First-principles data

Task: estimate the HSE06 on r2SCAN geometries result for an In atom (neighbours O at 2.08, 2.12, 2.22 and 2.33 Å; nearest metal Zn at 3.25 Å; 2.24 Å from the defect) with the most spin in its sphere at an O vacancy (charge +1; the missing O was bonded to 4 In; nearest metals In at 2.2 Å, In at 2.2 Å, In at 2.3 Å, In at 2.3 Å and Ga at 3.8 Å) in amorphous In-Ga-Zn oxide (In:Ga:Zn = 3:1:1) (remark: not checked against measurements; a learned potential made the glass; it may ionize in a larger cell; this method's Ga and In couplings were 30 to 70% too small in two measured radicals; the isotropic part lacks core polarization; this form is never the stable one in HSE06).
Answer: isotropic hyperfine interaction with the indium-115 nucleus 4110 MHz, principal value of A(¹¹⁵In) with the smallest magnitude 4013 MHz, second-strongest principal hyperfine coupling to the indium-115 nucleus 4017 MHz and ¹¹⁵In hyperfine coupling tensor principal component (largest in magnitude) 4300 MHz

Task: estimate the r²SCAN result for Ti substituting for Si at the coincidence interface of C54 TiSi2(001) with Ta-terminated WC-type TaN(0001) (one antisite atom per 1.38 nm², matched at 7:19 surface cells, rotated by 4.2°, TaN strained by -1.2% and -1.8%, with a the shortest axis and c the longest) (remark: not checked against measurements; an idealized interface, with no sites tried inside the TaN; the host has moments that may be an artifact; the conductor would break within itself first).
Answer: antisite free-surface segregation energy, TiSi₂ fracture surface vs bulk TiSi₂ substitutional site (negative if favourable) -1.62 eV

Task: estimate the PBE0-D3(BJ)//ωB97X-D3(BJ) result for gaseous Mo(NtBu)(NMe2) (name: (tert-butylimido)(dimethylamido)molybdenum) (remark: not checked against measurements; a ground state's spin is unsure).
Answer: adiabatic ionization energy 6.21 eV

Q: What does ωB97M-V//ωB97X-D3(BJ) give for the gas-phase electron-impact dissociative ionization e + NiF(OH) → NiF⁺ + OH + 2e (remark: not checked against measurements)?
A: The thermochemical threshold Eth(0 K) is 13.27 eV.

Q: What does r2SCAN on r2SCAN+rVV10 geometries give for a surface Al atom (bonded to 6 Ni and 4 Al, and to Cl of the adsorbate; 0.1 Å above the adsorbate-free surface's top heavy atom; one of 4 alike) beside intact adsorbed TaCl5 on clean NiAl(110) surface (coverage 1.08 per nm²)?
A: The initial-state Bader charge of Al (no core hole) is 1.74 e and the Bader charge on core-ionised Al, counting the hole's positive charge is 0.25 e.

Task: estimate the r2SCAN + transition-state theory with a kT/h prefactor result for an N dangling bond (backed by two Si and one Ga) near the interface of Si3N4 on the polar faces of GaN (1.1 Å into the amorphous Si3N4 from interface 1, the Ga face, (0001), of GaN against Si3N4, total charge 0, reaction: N-H → bare N + H on a nearby anion) (remark: one path at one site in one model; not checked against measurements).
Answer: order of magnitude, log10(k/s⁻¹), of the forward rate with zero-point vibrational energy correction at 125 °C -14.2, order of magnitude, log10(k/s⁻¹), of the forward rate with zero-point vibrational energy correction at 400 °C -2.9, log10 of the backward rate constant in s⁻¹, including ZPE correction, at 125 °C -11.7 and log10 of the backward rate constant in s⁻¹, including ZPE correction, at 400 °C -1.4

Q: What does r2SCAN+rVV10 give for B(OMe)3 adsorbed on bare Cu(111) (coverage 1.14 per nm², intact)?
A: The deformation energy of the surface is 0.01 eV, the deformation energy of the adsorbate is 0.04 eV, the adsorbate-slab interaction energy, excluding deformation energies is -0.81 eV and the nonlocal vdW term of the adsorption energy is -0.51 eV.

Task: estimate the ωB97M-V/SMD//B3LYP-D4 with 12 explicit outer waters result for the addition of one C₅H₇O₂⁻ ligand to [Cu(H₂O)₄]⁺ in water to form neutral [Cu(C₅H₇O₂)(H₂O)] with loss of 3 H₂O (ligand, in any protonation state: acetylacetonate) (remark: this method missed its lab check; the method's mean absolute error on like measurements is 1.8 log units).
Answer: log10 of the stability constant at 25 °C 5.3 and standard Gibbs energy of reaction (ΔrG°) at 25 °C -30.3 kJ mol⁻¹

Q: What does rev-vdW-DF2 on r2SCAN+rVV10 geometries give for one triplet O2 molecule in Si₄₄N₆₂H₂₆ supercell representing amorphous SiN:H with 20 at% H (at one cell's lowest site, centred 2.55 Å from the nearest atom of the undisturbed glass, closest contact O to H 2.61 Å) (remark: not checked against measurements; the glass is a bond-switching model; the search can miss sites where the gas takes an electron or reacts)?
A: The solution energy (relative to the free gas, negative if bound) is -0.32 eV.

Q: What does rev-vdW-DF2 give for the band of the skeletal bend at Ru bonded to C and 9 Ru (mixed with the skeletal bend at CH2 bonded to C and three Ru; antisymmetric Ru-C stretch of CH2 bonded to C and three Ru; one mode per cell) at the reacting site before the step Et* + H* → C2H6 (earlier: C2H6 dissociates at a bond to H) on pristine Ru(0001) slab (1.0 nm² cell) (remark: such values missed their lab check in r2SCAN+rVV10)?
A: The harmonic frequency ω is 319 1/cm.

Q: What does ωB97M-V//ωB97X-D3(BJ) give for the gas-phase dissociation PhCN⁻ → C7H4N⁻ (SMILES N#Cc1[c]cccc1) + H (parent molecule: benzonitrile) (remark: not checked against measurements)?
A: The dissociation energy D_0 is 2.99 eV.

Q: What does CCSD(T)//ωB97X-D3(BJ) give for the gas-phase dissociative electron attachment e⁻ + GaH2Br → GaH2 + Br⁻ (remark: not checked against measurements)?
A: The thermochemical threshold Eth(0 K) is 0.70 eV.